* cesium hexafluorogermanate (Fm-3m): HSE06 high-frequency relative permittivity 1.93, frequency of the softest optical mode at the Brillouin-zone center 55 cm⁻¹, top of the phonon spectrum at Γ with the LO–TO correction applied 621 cm⁻¹
* Li2AgSb (F-43m): r2SCAN+rVV10 ε(0) 26.7
* PdSe2Te3 (P-3m1): r2SCAN+rVV10, for the best-conducting or the mean polarisation energy ħω_pl of the lowest plasma resonance (highest-conductivity or mean polarisation) 19.14 eV
* VCoB (vanadium cobalt boride) (Pnma), wavelength: 450, thickness: 10: PBEsol, for the best-conducting or the mean polarisation energy ħω_pl of the lowest plasma resonance (highest-conductivity or mean polarisation) 10.21 eV
* CsLuCdTe3 (cesium lutetium cadmium telluride) (Cmcm): r²SCAN ε(0) 12.4
* zirconium dioxide (Pnma): PBE magnetic moment 0.00 Bohr magnetons per atom
* intermetallic La3Sn (Im-3): the learned potential PET-MAD, at its own relaxed structure and not DFT's MLFF-relaxed volume 32.40 Å³ per atom, formation energy from geometry optimization with a machine learning interatomic potential alone -0.514 eV atom⁻¹, energy above the hull after geometry optimization with a machine-learning force field alone 35 meV per atom
* I2NbS2 (C2/m): r2SCAN+D3 magnetic moment 0.00 Bohr magnetons per atom